First-principles data

| compound | space group | functional | result |
|---|---|---|---|
| LaS2Sc | P4/mmm, no. 123 | PBEsol | DOS within ~0.4 eV of E_F 0.627 states/eV per atom; highest Γ-point phonon frequency of the simulation cell 332.5 cm⁻¹; formation energy referenced to the Fm-3m phases of ScS and LaS 176.4 meV per atom |
| CdCl6RhTl | P312, no. 149 | GW (G0W0@PBEsol) | calculated bandgap 3.22 eV |